First-principles data

| Compound | Space group | Method | Result |
|---|---|---|---|
| InTeI | P3m1 | HSE06 | computed minimum direct energy gap 1.80 eV |
| SrLaCrS4 | I4mm | HSE06 | computed minimum direct energy gap 2.10 eV |
| BiGaO3 | Pm | r2SCAN | net spin moment 0.00 μ_B/atom |
| Zr4P3Cl2 | P-3m1 | rev-vdW-DF2 | cell volume per atom 20.0 Å^3/atom |